With HSE06, we obtain for a neutral Mn-on-W antisite in WCrMn4 [F-43m] (24-atom cell) (remark: doubtful) a net spin magnetisation per cell of 34.52 μ_B.
Calculations on Cd substituting for Ag (10-fold site) in LaAg9Zn3 [P-1] (1 in 18) with LDA yield a near-Fermi-level density of states (DOS, window half-width ≈ 0.4 eV) of 0.405 states/eV per atom.
Calculations on a neutral Ba interstitial in BaSrTe2 [R-3m] (28-atom cell, from the pure elements) with PET-OMat-S (machine-learned potential) yield an E_form of 2.62 eV.
With r²SCAN+rVV10, we obtain for La2CoPdC [P4/mmm, no. 123] a near-Fermi-level density of states (DOS, window half-width ≈ 0.4 eV) of 0.504 states/eV per atom.
Calculations on the Mg_Nb defect in B1 columbium carbide (on 1 of 16 sublattice sites) with LDA (remark: doubtful: it includes the strain energy of another functional's geometry) yield a ΔE_sub of 2.22 eV.
Calculations on the neutral F_i defect in CsRbTeF6 [P3, no. 143] (pure-element reservoirs, 27-atom supercell) with BLYP (remark: doubtful: it includes the strain energy of another functional's geometry) yield an E_form of -0.21 eV.
With r²SCAN, we obtain for Zn substituting for Al in ScV2AlO6 [R3] (1 in 4) a spin polarisation near the Fermi level of 100 % and a net spin magnetisation per cell of 15 μ_B.
Calculations on the neutral Va_Co defect in Zr3Co2In3 [P31m, no. 157] (24 atoms per supercell) with r²SCAN yield a near-Fermi-level density of states (DOS, window half-width ≈ 0.4 eV) of 0.579 states/eV per atom.
With PBEsol, we obtain for a (11-20)-oriented surface of CoPd3Ni3 [R3m, no. 160] (d_slab = 5.2 Å) a near-Fermi-level density of states (DOS, window half-width ≈ 0.2 eV) of 1.519 states/eV per atom, a spin polarisation near the Fermi level of -74.96 % and a maximum local spin moment of 1.975 μ_B.
Calculations on a neutral Mn vacancy in CaMg2MnSe4 [Fmmm] (32-atom cell, from the pure elements) with PBEsol yield an E_form of 0.94 eV.
With WC, we obtain for La2Ir2Al2Ga [C2/m, no. 12] a near-Fermi-level density of states (DOS, window half-width ≈ 0.4 eV) of 0.610 states/eV per atom.
With PBEsol, we obtain for ordered Ba0.5Ca0.5PbSn2O6 [P4/mmm, no. 123] a volume per atom of 13.5 Å³ per atom.
Calculations on the Ag_In defect (8-fold site) in La3YIn4 [P4/mmm, no. 123] (on 1 of 16 sublattice sites) with PBEsol yield a ΔE_sub of 0.72 eV.
Calculations on the neutral Va_Ta defect (12-fold site) in Ta7Ir [Pm-3, no. 200] (32-site supercell, μ_Ta at the Ta-rich limit) with HSE06 (remark: doubtful: it includes the strain energy of another functional's geometry) yield an E_form of 3.49 eV.
Calculations on Co substituting for Ni in VNi2Al [Fm-3m] (1 in 16) with r²SCAN+rVV10 yield a near-Fermi-level density of states (DOS, window half-width ≈ 0.4 eV) of 0.879 states/eV per atom, a spin polarisation near the Fermi level of 0.89 % and a maximum local spin moment of 1.443 μ_B.
Calculations on a 2D sheet of ordered InTe0.75S0.25 with GAM (remark: doubtful) yield a valence band maximum below the vacuum level of 5.58 eV.
Calculations on Y2Ga2Se [R-3m, no. 166] with SevenNet-0 (machine-learned potential) yield a stiffness matrix element C44 of 31.64 GPa, a Poisson's ratio (Hill) of 0.355, a longitudinal wave velocity of the polycrystalline aggregate of 4.046 km s⁻¹, a S-wave velocity of the polycrystalline material of 1.917 km s⁻¹ and a Debye temperature derived from elastic moduli of 226.7 K.
Calculations on a (110)-oriented surface of pyrite-type magnesium ditelluride (d_slab = 7.4 Å) with PBEsol yield a surface energy per unit area of 0.52 J/m2.
With TASK, we obtain for the Gd_La defect in lanthanum orthotantalate [Cmc21, no. 36] (on 1 of 4 sublattice sites) a net spin magnetisation per cell of 7 μ_B and a maximum local spin moment of 6.748 μ_B.
Calculations on potassium difluorophosphate [Pnma, no. 62] with OFR2 yield a theoretical max. energy gap near EF of 5.349 eV and a theoretical HOMO-LUMO gap of 5.349 eV.
With HSE12s, we obtain for ZrTi2GeO8 [Cmm2] a theoretical max. energy gap near EF of 3.591 eV and a theoretical HOMO-LUMO gap of 3.591 eV.
With PBEsol, we obtain for MnCoPtGa [F-43m, no. 216] a lattice parameter a of 5.924 angstrom, a mass per unit volume of 12.10 g cm⁻³, an average distance from each atom to its closest neighbor of 2.565 angstrom and a smallest interatomic separation of 2.565 angstrom.
Calculations on the Cs_Ba defect in K2BaBiH [P2/m, no. 10] (on 1 of 6 sublattice sites) with vdW-DF-cx (remark: doubtful: it includes the strain energy of another functional's geometry) yield a ΔE_sub of 0.83 eV.
With PBEsol+DMFT, we obtain for the Nb_Sc defect in NaCl-type scandium monosulphide (on 1 of 16 sublattice sites) a largest paramagnetic-state d-shell local moment at long times of 0.198 μ_B and a maximum instantaneous local moment of a d shell of 1.694 μ_B.